[DD-RSH-CAM] ZnTe (F-43m), Al on Zn's site (remark: spin-orbit coupling matters here, and is left out; this method missed its lab check): (1+/1−) CTL above the VBM = 2.42 eV, (1+/1−) CTL below the CBM = 0.38 eV
[harmonic transition-state theory on rev-vdW-DF2] reaction AlH2(Cp)* → AlH2* + (Cp)* on Al/Co-terminated CoAl(110) (remark: this method missed its lab check on barriers; the program warned about an electronic state): log₁₀ of the forward rate constant k_f (s⁻¹) at 200 °C = 6.6, log₁₀ of the forward rate constant k_f (s⁻¹) at 300 °C = 7.8, log₁₀ of the forward rate constant k_f (s⁻¹) at 400 °C = 8.7, log10 of the site-normalized backward rate constant in s⁻¹ at unit coverages, 300 °C = 9.3, log10 of the reactive sticking probability at 300 °C = 0.0
[r²SCAN with half a core hole] amorphous In-Ga-Zn-O (In:Ga:Zn = 3:1:2), O atom (neighbours Zn at 1.89 Å (which has 4 O), In at 2.06 Å (6 O), In at 2.11 Å (5 O)), defect-free, quenched sample 1, 1 eV broadening, energy scale calibrated to ZnO's measured peak (remark: not checked against measurements; a learned potential made the glass): cross section at the 1st of 2 maxima in the O K-edge NEXAFS spectrum = 0.74 Mb, O K-edge XAS peak cross-section (peak 2 of 2) = 1.04 Mb
[DFT-r2SCAN] amorphous phase of InGaZnO4 (270 K/ps quench), O atom (bonded to 1 In, 1 Ga and 2 Zn; 3.96 Å from the defect) at interstitial H (charge +1; as a hydroxyl; nearest metals Ga at 2.3 Å, Ga at 2.7 Å, Zn at 2.7 Å, In at 2.8 Å and Zn at 3.0 Å) (remark: such values missed their lab check; a learned potential made the glass): nuclear quadrupole coupling constant C_Q of ¹⁷O = -3.04 MHz, quadrupolar asymmetry parameter η_Q = 0.51
[PBE0-D3(BJ)//ωB97X-D3(BJ)] encounter complex for gas-phase formation of Sc(N(CH3)2)Br2 and SiH3Br from ScBr3 and SiH3N(CH3)2 by ligand exchange, singlet (remark: not checked against measurements): 298 K enthalpy referenced to the isolated reactants = -153.8 kJ mol⁻¹
[DFT (LDA)] P42/nmc tetragonal Hf0.5Zr0.5O2 containing 6.25% silicon on the metal sites, clamped to the polar phase's (111) plane at +1% biaxial strain, in its own lowest orientation, one quasi-random Hf15Zr15Si2O64 cell (remark: the same calculation in r2SCAN+rVV10 missed its lab check; the tetragonal cell is distorted, and is tetragonal only on average): orientationally averaged static dielectric constant, clamped cell = 31.0, static ε^S_33 in the film frame, fourfold axis at ~55° to the film normal = 29.9, lowest eigenvalue of the clamped static dielectric tensor = 23.6, middle eigenvalue of the static dielectric tensor at fixed strain = 32.5, maximum principal value of the clamped static dielectric tensor (constant strain) = 36.9
[DD-RSH-CAM] h-BN, La on the B site (La_B) (remark: this charge state isn't settled): nearest-neighbour La–N distance, charge state -1 = 2.23 Å, Δr(La) from the lattice site, q = -1 = 1.15 Å, nearest-neighbour La–N distance, charge state -2 = 2.29 Å, Δr(La) from the lattice site, q = -2 = 1.24 Å
[PBEsol on r²SCAN geometries] Re (P6_3/mmc, hexagonal), 1/3[1-100](0001) slip, under 3% tensile strain along the plane's normal, counting the work against that constant stress (remark: not checked against measurements; the crystal is soft or unstable, so it depends on the cell's height): unstable stacking energy, atoms relaxed only perpendicular to the fault plane = 629 mJ/m², GSFE at full slip (normal relaxation only) = 197 mJ/m²